Calculated properties

Q: What does DD-PBE0 give for oxygen vacancy in amorphous In–Ga–Zn–O (In:Ga:Zn = 2:1:2) (EF at the CBM, referenced to ½O2) (remark: a learned potential made the glass; not checked against measurements)?
A: The standard deviation over samples of the formation energy at the most stable site (charge +2) is 0.20 eV.